DFT results

Within r²SCAN, Sc17RuTaMo2O36 (space group P1, triclinic) is found to have a density of 4.66 g/cm³, an energy above competing phases of 33 meV/atom and a cohesive energy of 6.85 eV/atom.
MoSi (space group P4/nmm, tetragonal) was studied in r²SCAN, where its density equals 7.40 g/cm³, its energy above competing phases equals 57 meV/atom, its cohesive energy equals 5.51 eV/atom and its states at Fermi level equals 0.30 per eV per atom.
Within r²SCAN, zircon-type thorium germanate is found to have a density of 7.09 g/cm³, an energy above competing phases of -9 meV/atom and a cohesive energy of 6.55 eV/atom. As measured, it has a density of 7.08 g/cm³ (zircon (β), directly measured density).
Re5B6 (space group P63/mmc, hexagonal) was studied in GGA-PBEsol, where its density equals 14.94 g/cm³, its energy above competing phases equals 29 meV/atom and its states at Fermi level equals 0.22 per eV per atom.
Within r²SCAN, Ti5Nb4Pt6B18 (space group R-3m, rhombohedral) is found to have a density of 9.69 g/cm³, an energy above competing phases of 76 meV/atom, a cohesive energy of 6.68 eV/atom and a states at Fermi level of 0.30 per eV per atom.
Within r2SCAN+rVV10, PbVO3(OH) (space group P-1, triclinic) is found to have a density of 5.60 g/cm³ and a cohesive energy of 5.06 eV/atom.
MgCdAsCl (space group I212121, orthorhombic) was studied in r2SCAN+rVV10, where its density equals 3.72 g/cm³, its energy above competing phases equals 176 meV/atom and its cohesive energy equals 2.77 eV/atom.
SrLu3Zr8N12 (space group P2/m, monoclinic) was studied in r²SCAN, where its density equals 8.23 g/cm³, its energy above competing phases equals 27 meV/atom, its cohesive energy equals 6.81 eV/atom and its states at Fermi level equals 0.23 per eV per atom.
A-type yttrium oxide (space group P-3m1, trigonal) was studied in r²SCAN, where its density equals 5.54 g/cm³, its energy above competing phases equals 55 meV/atom and its cohesive energy equals 7.17 eV/atom. Experiment gives Y2O3 (cubic, Ia-3) a density of 5.03 g/cm³ (theoretical density) and a cohesive energy of 7.27 eV per atom (atomization enthalpy at 298 K, thermochemical cycle).
Within r²SCAN, WRh7 (space group Fm-3m) is found to have a density of 13.51 g/cm³, an energy above competing phases of 54 meV/atom, a cohesive energy of 5.85 eV/atom and a states at Fermi level of 0.87 per eV per atom.
MgCd2O3 (space group Cmc21) was studied in r²SCAN, where its density equals 5.66 g/cm³, its energy above competing phases equals 85 meV/atom and its cohesive energy equals 3.80 eV/atom.
Within r²SCAN, Ba2Nb4O7 (space group I4/mmm, tetragonal) is found to have a density of 6.68 g/cm³, an energy above competing phases of 60 meV/atom, a cohesive energy of 6.52 eV/atom and a states at Fermi level of 0.23 per eV per atom.
Within r²SCAN, K6Li5TlBa5Zn6GeF36 (space group Cm, monoclinic) is found to have a density of 4.72 g/cm³, an energy above competing phases of 32 meV/atom and a cohesive energy of 4.31 eV/atom.
La3GdO4Cl4 (space group Pmm2) was studied in r²SCAN, where its density equals 5.65 g/cm³, its energy above competing phases equals 7 meV/atom and its cohesive energy equals 6.17 eV/atom.
gamma′-Fe3PdN was studied in r²SCAN, where its density equals 8.41 g/cm³, its energy above competing phases equals -31 meV/atom, its cohesive energy equals 4.73 eV/atom and its states at Fermi level equals 0.66 per eV per atom.
Within r²SCAN, ZrRuTe (space group Pnma, orthorhombic) is found to have a density of 9.38 g/cm³, an energy above competing phases of 257 meV/atom, a cohesive energy of 5.32 eV/atom and a states at Fermi level of 0.19 per eV per atom.
Within r²SCAN, KVN2 (space group R3, rhombohedral) is found to have a density of 2.80 g/cm³, an energy above competing phases of 117 meV/atom and a cohesive energy of 4.61 eV/atom.
LiIrPd3Zn3 (space group Cmme, orthorhombic) was studied in r²SCAN, where its density equals 10.95 g/cm³, its energy above competing phases equals 25 meV/atom, its cohesive energy equals 3.67 eV/atom and its states at Fermi level equals 0.18 per eV per atom.
Within r²SCAN, Zn2Be5O7 (space group C2) is found to have a density of 4.25 g/cm³, an energy above competing phases of 69 meV/atom and a cohesive energy of 5.51 eV/atom.
Within r²SCAN, Co13Ni16 (space group I-43m, cubic) is found to have a density of 9.04 g/cm³, an energy above competing phases of 83 meV/atom, a cohesive energy of 4.63 eV/atom and a states at Fermi level of 0.83 per eV per atom.
Within r²SCAN, Cs11Sb3O13 (space group P1, triclinic) is found to have a density of 4.40 g/cm³, an energy above competing phases of 37 meV/atom and a cohesive energy of 3.54 eV/atom.
Within r²SCAN, Na2Te2O7 (space group Imma) is found to have a density of 5.01 g/cm³, an energy above competing phases of -51 meV/atom and a cohesive energy of 3.80 eV/atom.
SnO2 (space group Pbcn) was studied in r2SCAN+rVV10, where its density equals 7.03 g/cm³, its energy above competing phases equals 13 meV/atom and its cohesive energy equals 4.99 eV/atom. When SnO2 (P42/mnm) is measured, the cohesive energy is 4.7714 eV per atom (standard enthalpy of atomisation at 298 K). When SnO2 (cassiterite, P42/mnm) is measured, the density is 6.99 g/cm³ (gem-quality mineral).
ZrTaRu2 (space group P4/mmm, tetragonal) was studied in HSEsol, where its density equals 12.35 g/cm³ and its energy above competing phases equals 80 meV/atom.
IrCuGe2 (space group Pnnm, orthorhombic) was studied in r²SCAN, where its density equals 10.58 g/cm³, its energy above competing phases equals 46 meV/atom, its cohesive energy equals 4.85 eV/atom and its states at Fermi level equals 0.34 per eV per atom.
Within r²SCAN, Hf2B2O7 (space group Pnma) is found to have a density of 7.64 g/cm³, an energy above competing phases of 11 meV/atom and a cohesive energy of 7.33 eV/atom.
Hf6Ge11 (space group P1, triclinic) was studied in r²SCAN, where its density equals 9.94 g/cm³, its energy above competing phases equals 38 meV/atom, its cohesive energy equals 5.25 eV/atom and its states at Fermi level equals 0.23 per eV per atom.
Within r2SCAN+U, CdFe15TiGe7O32 (space group Cm, monoclinic) is found to have a density of 5.47 g/cm³ and an energy above competing phases of 25 meV/atom.
barium germanate (space group P21/c, monoclinic) was studied in r²SCAN, where its density equals 4.85 g/cm³, its energy above competing phases equals 20 meV/atom and its cohesive energy equals 5.37 eV/atom. As measured, BaGeO3 (hexagonal) has a density of 4.73 g/cm³.
Within r²SCAN, ThMo6As2Te6 (space group R-3, rhombohedral) is found to have a density of 8.04 g/cm³, an energy above competing phases of 89 meV/atom, a cohesive energy of 4.37 eV/atom and a states at Fermi level of 0.35 per eV per atom.
FeCoP2 (space group P21/m) was studied in r²SCAN, where its density equals 6.56 g/cm³, its energy above competing phases equals 5 meV/atom, its cohesive energy equals 4.52 eV/atom and its states at Fermi level equals 0.23 per eV per atom.
Within r²SCAN, Be2HfN2 (space group P63/mmc, hexagonal) is found to have a density of 8.82 g/cm³, an energy above competing phases of 179 meV/atom and a cohesive energy of 5.94 eV/atom.